Calculated properties

| Crystal | Space group | Method | Remark | Total magnetic moment per atom [Bohr magnetons per atom] |
|---|---|---|---|---|
| Br48 Cu8 Ru1 Tl23 | #2 | r²SCAN+U+rVV10 | the magnetic order is undecided | 0.02 |
| Ir4 Os1 Pd1 Ta2 | #123 | r2SCAN | - | 0.00 |
| Ge2 Mg1 S2 | #164 | r2SCAN | - | 0.00 |
| Al2 Au1 Hf3 Pd1 Pt1 Sb1 | #156 | r2SCAN | - | 0.00 |
| K1 Ni1 O4 V1 | #148 | r²SCAN+U | - | 0.00 |
| As5 Be1 Ga4 Li1 | #82 | HSEsol | - | 0.00 |
| Fe1 Li2 O4 | #227 | r²SCAN+rVV10 | - | 0.00 |
| Sc4Zr4C7 | I4/mmm | r2SCAN | the magnetic order is undecided | 0.07 |
| Fe1 Si2 Zr2 | #12 | r2SCAN | - | 0.00 |
| Al1 Si1 W3 | #129 | r2SCAN | - | 0.00 |
| Ca1 Ho1 Tl2 | #123 | r2SCAN | 4f moments left out | 0.00 |
| tin(IV) sulfate | #14 | HSE06 | - | 0.00 |
| Cs3 Ge9 Si14 | #200 | r2SCAN | - | 0.00 |
| Ga5 In7 Sn3 Zr5 | #87 | r2SCAN | - | 0.00 |
| Ge1 O6 Ti1 Zn2 | #146 | r2SCAN | - | 0.00 |
| Cu1 Ge2 Zr1 | #129 | r2SCAN | - | 0.00 |